First-principles data

r²SCAN+rVV10 run on H-Si(110) surface with each top Si atom singly terminated, etch step (*Si)(*SiH)2SiH + HCl(g) → (*Si)(*SiH)2SiCl + H2(g) (HCl replacing H), A_cell = 1.25 nm² (remark: its k-points omit Γ, so the gap may be too wide) finished: computed electronic band gap of the thin slab prior to the step, with surface states included = 2.07 eV, computed band gap of the thin slab at the transition state, including surface states = 1.99 eV, computed band gap Eg of the thin slab after reaction (surface states included, any gas-phase product removed) = 2.08 eV
HSE06-D3(BJ)//r²SCAN+rVV10 run on α-quartz SiO2(0001) surface with 9.7 geminal OH groups per nm², etch step (*O)2SiF2 + H2(g) → (*O)SiHF2 + *OH (H2 breaking the Si-O back bond), A_cell = 1.44 nm² finished: computed electronic band gap of the thin slab prior to the step, with surface states included = 7.41 eV, E_HOMO (slab, before reaction, vs. vacuum) = -9.11 eV, vacuum-aligned LUMO level of the starting slab = -1.70 eV, computed band gap of the thin slab at the transition state, including surface states = 7.51 eV, computed Eg of the thin slab with adsorbed products, surface states included = 7.48 eV
HSE06-D3(BJ)//r²SCAN+rVV10 run on bare monoclinic ZrO2(-111), etch step CH2F2(g) → CH2F (on 1 O) + F (on 1 Zr) (CH2F2 breaking its C-F bond), 1.33 nm² cell finished: computed electronic band gap of the thin slab prior to the step, with surface states included = 5.25 eV, E_HOMO (slab, before reaction, vs. vacuum) = -7.57 eV, vacuum-aligned LUMO level of the starting slab = -2.32 eV, computed band gap of the thin slab at the transition state, including surface states = 4.92 eV, computed Eg of the thin slab with adsorbed products, surface states included = 5.25 eV
r²SCAN+rVV10 run on β-Si3N4(0001) with 6.0 NH2 and 6.0 NH per nm², etch step (*N)2(*NH)GeF + HCl(g) → (*N)2GeClF···*NH2 (HCl adding across the Ge-N back bond (to *NH); Ge in place of the reacting Si atom), 1.50 nm² cell finished: computed electronic band gap of the thin slab prior to the step, with surface states included = 3.91 eV, computed Eg of the thin slab with adsorbed products, surface states included = 3.71 eV